Formula & Symmetry & System & Theory & Remark & Result \\
\hline
Y2FeAlO6 & Fm-3m & - & DFT (PBEsol) & doubtful: it includes the strain energy of another functional's geometry & formation enthalpy -2.80 eV/atom \\
LaLuAl$_{2}$O$_{6}$ & R32, #155 & +2.4% biaxial strain in the (0001) plane, other dimensions held & r2SCAN meta-GGA & - & average nearest-neighbor distance ⟨d$_{NN}$⟩ 2.014 Å; minimum first-shell distance around O 1.917 Å; longest O–neighbour distance in the first coordination sphere 1.955 Å \\